Calculated properties

compound	symmetry	case	experimental value	functional	remark	result
Nb$_{2}$TaCN$_{2}$	I4mm	(110) face, film 8.8 angstroms in thickness	-	MACE-MPA-0 (machine-learned potential)	-	surface energy σ 1.33 J/m2
Li2MgZrO4	I-4m2	(100) surface, 4.2 Å film	-	PBEsol	-	ionization energy 5.38 eV
HfZrSiGe	Pmn2$_{1}$	(100) face, film 5.7 angstroms in thickness	-	PBE	doubtful: it includes the strain energy of another functional's geometry	surface energy σ 1.63 J/m2
Pb$_{2}$BiSb$_{3}$O$_{6}$S$_{6}$	P1	-	-	MACE-MPA-0 (machine-learned potential)	doubtful: it relaxed to a cell whose proportions differ from the given one's by over 8%	E$_{f}$ -0.75 eV/atom
MgO	-	(110) face, film 6.0 angstroms in thickness	bulk MgO (Fm-3m): band gap 7.67 eV (ground-state structure, not zinc-blende; at Γ)	PW91	-	calculated energy band gap 1.99 eV
PdIn	P4/mmm	under +1% of biaxial strain in the (001) plane	-	r2SCAN	-	N(E) within ~0.4 eV of E$_{F}$ 0.338 states/eV per atom
InGaAlSb3	P3m1	-	-	PBE	-	bulk modulus B$_{0}$ 43 GPa
Ge$_{9}$Si$_{7}$	P3m1	Sb$_{\mathrm{Si}}$ defect (site 6 of 7), substituted fraction x = 1/21	-	PBE	-	calculated gap between the highest occupied and lowest unoccupied levels 0.000 eV
Au$_{3}$AsS$_{3}$	R3c	-	-	RPBE	-	hole effective mass (harmonic mean over directions) 0.917 m_0
HgZn$_{2}$Sn$_{3}$P$_{6}$	P$\bar{4}$m2	In$_{\mathrm{Sn}}$ defect (site 2 of 2), substituted fraction x = 1/6	-	PBE	doubtful	total spin moment m$_{s}$ of the cell 0.352 μB; largest atomic spin magnetic moment 0.025 μB
ZnCd3S4	P-43m	-	-	Stillinger-Weber (force field)	-	atomic volume 23.5 Å3/atom
ε-FeSi	P2$_{1}$3	neutral H$_{\mathrm{i}}$ defect, 32 atoms per supercell	-	PBE	-	maximum host-atom displacement 0.083 Å
orthorhombic NiGe	-	(100) face, film 10.6 angstroms in thickness	-	PBEsol	-	E$_{vac}$ − E$_{F}$ 4.71 eV
Zn$_{4}$CdS$_{4}$Se	Cm	-	-	PBE	-	atomic volume 22.3 Å3/atom
YScO3	P21/m	(010) surface, 5.6 Å film	-	PBEsol	-	ionization energy 4.52 eV
PdNi$_{3}$Si$_{4}$	Pm	-	-	PBE	doubtful: it includes the strain energy of another functional's geometry	E$_{f}$ -0.48 eV/atom
InF$_{3}$	R$\bar{3}$c	neutral V$_{\mathrm{F}}$ defect, 32 atoms per supercell	-	LDA	doubtful	total spin moment m$_{s}$ of the cell 0.396 μB; largest atomic spin magnetic moment 0.134 μB
ZrGeO$_{4}$	I4$_{1}$/a	(001) face, film 10.5 angstroms in thickness	-	HSE06@PBE	-	calculated minimum direct energy gap 5.839 eV
BaPd$_{2}$SbBi	Pmm2	Au$_{\mathrm{Pd}}$ defect (site 1 of 4), 12.5% Au doping	-	PBE	-	N(E) within ~0.4 eV of E$_{F}$ 0.503 states/eV per atom
GaAl	R-3m	-	-	r2SCAN	-	N(E) within ~0.2 eV of E$_{F}$ 0.373 states/eV per atom; average electron speed at the Fermi level 14.88 10⁵ m/s
BaSrZrO$_{4}$	Cmcm	-	-	rigid-ion Morse (force field)	-	atomic volume 16.5 Å3/atom
K$_{4}$HgP$_{2}$	R$\bar{3}$m	(11$\bar{2}$0) face, film 14.0 angstroms in thickness	-	PET-OMat-S (machine-learned potential)	-	surface energy σ 0.26 J/m2
Zr$_{3}$TiS$_{8}$	-	freestanding sheet	-	HSE06	-	electron affinity χ 5.24 eV
SnGe$_{2}$O$_{6}$	C2	-	-	PBE	-	ρ 3.082 g/cm^3; mean nearest-neighbor separation 1.794 Å; cell parameter along the b axis 9.370 Å; lattice parameter c 5.666 Å; conventional unit-cell parameter β 97.78 deg; mean Sn–neighbor distance (4 nearest neighbors) 1.957 Å